Computed values

| compound | case | theory | remark | d_min(Ir–Ir) [angstrom] | upper end of the Ir–Ir bond-length range [angstrom] | bond length between surface Ir and adsorbate Cl [angstrom] |
|---|---|---|---|---|---|---|
| clean Ir(111) surface | surface Ir atom (bonded to 9 Ir, and to Cl of the adsorbate; level with the adsorbate-free surface's top heavy atom; one of 3 alike) beside the adsorbed product of the step HfCl4 → HfCl3* + Cl*, adsorbed at an areal density of 0.98/nm² | r2SCAN+rVV10 | the product may have lower forms | 2.64 | 2.81 | 2.50 |